Simulation summary

gaseous RuF5⁻, quintet, anion of: ruthenium pentafluoride by PBE0-D3(BJ)//ωB97X-D3(BJ) (remark: the singlet is spin-contaminated, so the true gap may differ much; a ground state's spin is unsure) -> electronic energy of the singlet state with respect to the quintet state 0.54 eV
the gas-phase dissociative ionization e⁻ + LuBr → Lu + Br⁺ + 2 e⁻ by r2SCAN-D4//ωB97X-D3(BJ) (remark: not checked against measurements; includes a large, rough spin-orbit shift; an atom's spin-orbit lowering may be too small) -> thermochemical threshold at 0 K 16.60 eV
gas-phase dissociation ScH(OMe)2⁺ → Sc(OMe)2⁺ + H by ωB97M-V//ωB97X-D3(BJ) (remark: not checked against measurements) -> dissociation energy at 0 K 0.10 eV
isolated neutral Ar–Rh atom pair, lowest-energy electronic solution found by scalar-relativistic r2SCAN -> HOMO energy at 0.25 Å -5.31 eV, HOMO energy at 0.3 Å -5.35 eV, HOMO energy at 0.35 Å -5.80 eV, HOMO energy at 0.4 Å -6.22 eV, HOMO energy at 0.45 Å -5.24 eV, HOMO energy at 0.5 Å -4.38 eV
dissociative attachment process e + SiOClBr → Br⁻ + SiOCl in the gas phase by ωB97M-V//ωB97X-D3(BJ) (remark: not checked against measurements) -> thermochemical threshold at 0 K 0.32 eV
slab model of the monoclinic HfO$_2$ (111) surface (P21/c, free-standing, 5 cation layers), each surface carrying 1 added H$_2$O per 49 Å² by PBEsol on r2SCAN+rVV10 geometries (remark: not checked against measurements) -> formation energy relative to monoclinic P21/c bulk and gas-phase H$_2$O at 0 K 252.7 meV per cation
the reaction BOC(CH3)(CHC(CH3)(O))* → acac* + B* on Ru(10-15), acac: acetylacetonate by rev-vdW-DF2 (remark: this method missed its lab check) -> E$_a$ from the adsorbed reactant 0.82 eV
amorphous WO$_3$ slab with a surface OH density of 4.1 per nm², modeling the native oxide on tungsten, reaction Ru(tmm)(CO)3 → Ru(tmm)(CO)2* + CO (Ru(tmm)(CO)3 = tricarbonyl(trimethylenemethane)ruthenium) at a full inhibitor layer of acetic acid (bound by AcOH + OH* → C2H3O2* + H2O; 3.4 per nm²), cell footprint 1.46 nm², gas pressure set to 10 Pa by transition-state theory on optB88-vdW//r2SCAN+rVV10 (remark: not checked against measurements; one patch of a glass that a learned potential made; with estimated vibrations) -> Arrhenius-form activation energy for release of the gaseous product from the surface at 250 °C 0.37 eV, log10[k$_{des}$(product) (s⁻¹)] at 250 °C 10.5
a-In–Ga–Zn–O with cation ratio In:Ga:Zn = 4:1:1, O atom (bonded to 3 In and 1 Zn; 3.29 Å from the defect) at an O vacancy (charge +2; the missing O was bonded to 3 In and 1 Zn; nearest metals In at 2.4 Å, In at 2.6 Å, Zn at 2.6 Å, In at 2.7 Å and In at 3.3 Å) by r²SCAN (remark: not checked against measurements; a learned potential made the glass; without the cell's charged background, about 0.2 eV higher per unit of positive charge; with the core hole its sign may differ) -> O 1s binding energy shift without final-state effects, relative to the O average in the defect-free film 0.34 eV, initial-state O 1s core-level binding energy shift relative to the same atom in the defect-free structure 0.16 eV
t-ZrO$_2$ (101) slab in vacuum (P42/nmc, 5 cation layers), atomic oxygen chemisorbed as peroxide, 4 per side in each 45 Å² surface cell, axes of the 3.6 × 3.6 × 5.2 Å cell by r2SCAN+rVV10 (remark: not checked against measurements) -> surface stress along the 7.19 Å cell edge (tensile positive) -2.52 N/m, τ$_⊥$ (surface stress normal to the 7.19 Å cell edge, tension positive) -0.13 N/m, magnitude of the surface shear stress along the 7.19 Å cell edge 0.11 N/m
monoclinic calcium platinum silicide CaPtSi (P2$_1$/c, monoclinic), r2SCAN-relaxed structure, b < a < c by r²SCAN -> ρ·λ (constant-MFP model, with ρ taken as 3/Tr σ) 36.7 ×10⁻¹⁶ Ω m²
gaseous [InCl3]2, name: indium trichloride dimer by binary-encounter-Bethe (BEB) theory on Hartree-Fock orbitals with an ωB97M-V threshold (remark: not checked against measurements) -> Maxwellian electron-impact ionization rate coefficient at T$_e$ = 2 eV 3e-16 m³/s, Maxwellian electron-impact ionization rate coefficient at T$_e$ = 3 eV 3.3e-15 m³/s, Maxwellian electron-impact ionization rate coefficient at T$_e$ = 5 eV 2.6e-14 m³/s, Maxwellian electron-impact ionization rate coefficient at T$_e$ = 10 eV 1.5e-13 m³/s
rock-salt phase of GaN containing 8.33 at.% Be (cation basis) and 8.33 at.% O (anion basis), cell and ions relaxed to zero stress, single Ga$_{44}$Be$_4$N$_{44}$O$_4$ SQS cell by r²SCAN (remark: the same calculation in r2SCAN+rVV10 missed its lab check) -> total energy relative to the wurtzite structure 880.9 meV per formula unit
unpassivated CaO(100) surface, reaction Ca* + Hhfac(g) → Ca(hfac)* + H* (on O) at a top Ca atom (originally bonded to 5 O), simulation cell with a 1.37 nm² cross-section parallel to the surface by HSE06-D3(BJ)//r2SCAN+rVV10 (remark: not checked against measurements) -> ΔE$_{rxn}$ for the ligand-uptake step -3.07 eV
pristine (100) surface of TiN, reaction [C2H3O2]* + Mo(PhEt)2 → [C2H3O2]Mo(PhEt)* + PhEt (Mo(PhEt)2 = bis(ethylbenzene)molybdenum) at a full inhibitor layer of acetic acid (bound by AcOH → C2H3O2* + ½ H2; 5.6 per nm²), cell footprint 1.78 nm² by rev-vdW-DF2//r2SCAN+rVV10 (remark: not checked against measurements; a spectator ligand has slipped on or left its metal; an unconfirmed saddle) -> apparent activation energy relative to the separated reactants 3.32 eV, E$_a$ from the adsorbed state 3.72 eV
gas-phase dissociative electron attachment e⁻ + SnH3Me → SnH2Me + H⁻ by ωB97M-V//ωB97X-D3(BJ) (remark: not checked against measurements) -> thermochemical threshold at 0 K 2.46 eV
(Mg_Al, O_N) defect pair at the 180° domain wall parallel to (21-30) in hexagonal wurtzite AlN, array of kinks spaced 2.5 cells apart on an IDB*, wall moves as the kinks move, defect of charge 0 with its members at (0.333, 0.667, 0) and (-0.333, 0.333, 0) of the non-polar parent cell, wall area 82 Å²/defect by r2SCAN+rVV10 (remark: not checked against measurements) -> overall DW propagation barrier across the defect site (easier direction) 1.237 eV, E$_a$ for domain-wall motion past the defect (overall, hard direction) 1.270 eV, domain-wall motion barrier without the defect, for the same wall area 1.025 eV
polar o-ZrO$_2$ (Pca21) with 12.5% Al on the cation sublattice, 3.12% compensating vacancies on the O sublattice and sequential dopant filling of neighboring cation planes normal to the a axis, σ = 0, Zr$_{28}$Al$_4$O$_{62}$ supercell by GGA-PBEsol (remark: the polar phase is strongly distorted; linear only in small fields) -> orientationally averaged static dielectric constant, clamped cell 36.6, static k value along the long a-axis at fixed strain 21.2, ε$_{22}$^S (static) 32.3, clamped static relative permittivity along the polar axis c 56.2
dried amorphous SiO2, with strained, exposed Si and 1.4 free OH per nm², reaction O-H* + PH3 → O-PH2* + H2, 1.45 nm² cell, gas at 10 Pa by transition-state theory on HSE06-D3(BJ)//r2SCAN+rVV10 (remark: r2SCAN+rVV10 missed its lab check on sticking probabilities; one patch of a glass that a learned potential made; other bonds change too; the slab has a lower form; with estimated vibrations) -> log10 of the net rate per site in s⁻¹ at 150 °C, for this reaction in the absence of competing ones -31.4, log10 of the net rate per site in s⁻¹ at 250 °C, for this reaction in the absence of competing ones -25.3, log10 of the net rate per site in s⁻¹ at 350 °C, for this reaction in the absence of competing ones -21.2, log10 of the net rate per site in s⁻¹ at 450 °C, for this reaction in the absence of competing ones -18.3
gas-phase reaction InCl3 + HF → InFCl2 + HCl by ωB97M-V -> magnitude of the imaginary vibrational frequency at the first-order saddle point 230 cm⁻¹, F-H distance of the breaking bond at the TS 1.472 angstrom, In-Cl distance of the breaking bond at the TS 2.641 angstrom, R$_{TS}$(Cl-H) for bond formation 1.380 angstrom, R$_{TS}$(In-F) for bond formation 2.030 angstrom
gas-phase reaction Al(CH3CH(CH2)CH3)2(Me-amd) → Al(CH3CH(CH2)CH3)2 + Me-amd, Me-amd: N,N'-dimethylacetamidinate by a collision-limit estimate on ωB97M(2)//PBE0-D3(BJ) with Lindemann falloff (remark: not checked against measurements) -> log10 of the upper limit to the rate constant in s⁻¹ at 300 °C in 100 Pa of N$_2$ -25.9
cubic scandium trialuminide (110) (Pm-3m, cubic), outer planes as cut: AlSc/Al2/AlSc/Al2 at depths of 0.0/1.4/2.9/4.3 Å by rev-vdW-DF2 (remark: not checked against measurements) -> work function Φ 3.83 eV
a-InZnO (In:Zn = 5:1), O atom (bonded to 4 In at 2.12 to 2.27 Å), defect-free, melt-quenched sample 2 by LAK on r2SCAN geometries (remark: such values missed their lab check; a learned potential made the glass) -> ¹⁷O C_Q -1.94 MHz
a 3-atom Au cluster on bare Ge(100), with buckled dimers (p(2×2)), lowest form found, unreacted with the surface by rev-vdW-DF2 (remark: the same calculation in r2SCAN+rVV10 missed its lab check; may include a change of the surface itself; an atom lies within the surface; rests on an intact structure that is metastable against reacting with the surface; a cluster reacted with the surface in this method) -> energy released per atom when isolated adatoms aggregate into the cluster (positive if exothermic) 0.25 eV, E_(N−1) + E$_1$ − E$_N$ (adsorbed clusters and isolated adatom) 0.44 eV, E$_{form}$ per atom (vs. bulk metal) 0.38 eV, E$_{bind}$ per atom, free-atom reference (positive = stable) 2.99 eV
single hydrogen atom at an oxygen vacancy site in amorphous In-Ga-Zn oxide, cation ratio In:Ga:Zn = 1:1:2, defect charge +1, H bridging Zn and In at 1.75 and 1.90 Å respectively, H to nearest O 2.97 Å by r²SCAN (remark: a learned potential made the glass; this method's wavenumbers just missed their lab check) -> largest harmonic wavenumber of the hydrogen vibrations 1358 cm⁻¹, Bader charge of H -0.46 e
amorphous In-Ga oxide (In:Ga = 1:1), Ga atom (neighbours O at 1.84, 1.86, 1.88 and 1.91 Å; nearest metal Ga at 3.17 Å; 4.32 Å from the defect) at an O vacancy (charge +1; the missing O was bonded to 2 In and 1 Ga; nearest metals In at 1.9 Å, In at 2.0 Å, Ga at 2.3 Å, Ga at 3.6 Å and Ga at 3.6 Å) by r²SCAN (remark: a learned potential made the glass; this form is never the stable one in HSE06) -> s-projected atomic spin population (PAW sphere) 0.006 electrons, spin-up minus spin-down p occupancy of the atom's PAW sphere 0.005 electrons, d-projected spin population within the atomic PAW sphere 0.001 electrons
gaseous ZrMeF3, name: trifluoro(methyl)zirconium by ωB97X-D3(BJ) -> Zr–C distance 2.202 angstrom, center-to-ligand Zr-F separation 1.905 angstrom, ∠C–Zr–F 107 degrees, angle between two Zr–F bonds 112 degrees
host-network oxygen near the interface of a-InGaZn$_4$O$_7$ covered by a-Al$_2$O$_3$, 1.0 Å into the amorphous InGaZn4O7 from interface 1, total charge +1, reaction: among the atoms of O-H, a step that breaks Zn-O and O-H and forms In-O and O-H by HSE06 + transition-state theory with a kT/h prefactor (remark: one path at one site in one model; a more direct path may be much lower; not checked against measurements) -> log10 of the ZPE-corrected forward rate constant in s⁻¹ at 125 °C 5.3, log10 of the ZPE-corrected forward rate constant in s⁻¹ at 400 °C 8.6
HfZrO4 (Pc), Ga on Hf's site, net spin 1 μB at charge 0 and 0 μB at charge -1 by HISS (remark: the same atoms are lower as another defect; such barriers missed their lab check, and real ones can be far lower) -> E$_b$ (Marcus), electron capture, q = 0 2.08 eV
amorphous InGaZnO$_4$ generated with a cooling rate of 3 K/ps, Ga atom (bonded to 4 O; 1.87 Å from the defect) at an O vacancy (charge +2; the missing O was bonded to 2 Ga and 1 Zn; nearest metals Ga at 1.9 Å, Ga at 2.0 Å, Zn at 2.7 Å, Zn at 2.8 Å and Zn at 3.2 Å) by HSE06 on r2SCAN geometries (remark: such values missed their lab check; a learned potential made the glass) -> NQCC C_Q for Ga-71 25.6 MHz
Zr2Si (I4/mcm), Si vacancy by RPBE + dilute-defect thermodynamics (remark: the same calculation in r2SCAN missed its lab check on diffusion in compounds) -> effective formation energy at 300 °C in the stoichiometric crystal 2.30 eV, effective defect formation energy E$_f$,eff from the local Arrhenius slope of concentration at 300 °C, off-stoichiometric with 0.2 at.% excess Si 3.84 eV, effective defect formation energy E$_f$,eff from the local Arrhenius slope of concentration at 300 °C, off-stoichiometric with 0.2 at.% excess Zr 0.18 eV
CH$_3$CH adsorbed on the Mo (110) facet by r2SCAN+rVV10//rev-vdW-DF2 (remark: the same calculation in rev-vdW-DF2 missed its lab check) -> formation energy referenced to gas-phase CH$_4$ and H$_2$ 0.81 eV